Calculated properties

3-fold supercell of the copper Σ3(111) grain boundary containing interstitial carbon at position 1
functional: LDA (SIESTA, on a learned potential's structure, basis: double-ζ polarised, mesh ang: 28, reach ang: 12, transmission mesh ang: 130)
area-specific resistance (ASR): 0.485 fΩ m²

a Σ11(113) grain boundary in Cu with O in hole 1 and O in hole 2
functional: r²SCAN (CP2K, on a learned potential's structure, mesh ang: 28, transmission mesh ang: 130)
area-specific resistance (ASR): 1.425 fΩ m²

a Σ13(134) grain boundary in Mo with its roomy atom taken out, in a 2-fold cell
functional: r²SCAN (our DFT code, on a learned potential's structure, transmission mesh ang: 130)
area-specific resistance (ASR): 0.915 fΩ m²

a Σ5(310) grain boundary in Cu with its roomy atom taken out
functional: LDA (CP2K, on a learned potential's structure, f shell: True, transmission mesh ang: 130)
area-specific resistance (ASR): 0.342 fΩ m²